hexagonal ε-niobium nitride / r2SCAN meta-GGA / density: 8.29 g/cm³ / cohesive energy: 6.77 eV/atom / states at Fermi level: 0.439 per eV per atom [observed: NbN (NaCl type, Fm-3m): density = 8.4 g/cm³, cohesive energy = 7.49 eV per atom]
double perovskite AlH6K2Na / DFT (PBE) / density: 1.66 g/cm³ / energy above competing phases: -41 meV/atom / cohesive energy: 2.23 eV/atom
KAgIn2Te4 [I-4] / r²SCAN+rVV10 / density: 5.22 g/cm³ / energy above competing phases: 111 meV/atom / cohesive energy: 2.92 eV/atom
As4CeCsNi4 [P4/mmm, #123] / r2SCAN meta-GGA / density: 6.74 g/cm³ / cohesive energy: 4.11 eV/atom / states at Fermi level: 0.55 per eV per atom
Al5Ba2Si3 [P4mm, #99], spin-restricted / r2SCAN meta-GGA / density: 3.61 g/cm³ / cohesive energy: 3.91 eV/atom / states at Fermi level: 0.29 per eV per atom
Gd2Co7-type Ni7Y2 / r2SCAN meta-GGA / density: 7.86 g/cm³ / energy above competing phases: -2 meV/atom / cohesive energy: 4.87 eV/atom / states at Fermi level: 0.76 per eV per atom
AlHSe [Pnma, #62] / r²SCAN+rVV10 / density: 3.25 g/cm³ / cohesive energy: 3.48 eV/atom
AsLa3Sb3Yb2 [P63/mcm, #193] / r2SCAN meta-GGA / density: 7.34 g/cm³ / cohesive energy: 4.30 eV/atom / states at Fermi level: 0.656 per eV per atom
Sr2CrWO6 [P21/c] / r²SCAN+U / density: 6.94 g/cm³
Ag2MoO3(SeO3) [P63] / r²SCAN+U / density: 5.58 g/cm³ / energy above competing phases: 76 meV/atom
MnSiF6 [Fm-3m] / r2SCAN meta-GGA / density: 3.01 g/cm³ / cohesive energy: 4.88 eV/atom
CuOs3Ta4 [Im-3m, #229] / DFT (PBE) / density: 17.61 g/cm³ / energy above competing phases: 118 meV/atom / cohesive energy: 7.81 eV/atom / states at Fermi level: 1.02 per eV per atom